| compound | case | method | remark | change in ionisation energy from the bare film (from the bulk band edge, mean of both faces) [eV] |
|---|---|---|---|---|
| substrate-free ZrO2 film with a thickness of 6 cation layers, cut parallel to the (100) plane of the polar Pca21 crystal | polar axis along c, 1 HCl adsorbed on each surface per 26 Å² cell | r2SCAN+rVV10 | not checked against measurements; the bare film is only metastable; sensitive to the arrangement of H | 0.66 |